r2SCAN+U predicts that CrZrO4 (P2/c) (remark: without LO-TO splitting) has an ω_max(Γ) of 759 cm-1.
r2SCAN + SOC predicts that n-type carriers in MgHg2CdSe4 (I-42m) (remark: The undoped crystal's own electrons and holes change the coefficient by 10 μV/K or more up to 10¹⁸ per cm³ at 900 K, and the second set's often at heavier doping and lower temperature too. Those values hang on the gap, and on giving electrons and holes the same relaxation time. r2SCAN usually makes a gap too narrow. HSE06 gives these bands a gap of 1.03 eV) has a Seebeck coefficient α for a doping density of 1e+18/cm³ at 600 K of -271 μV K⁻¹ and a Seebeck coefficient α for a doping density of 1e+19/cm³ at 600 K of -113 μV K⁻¹.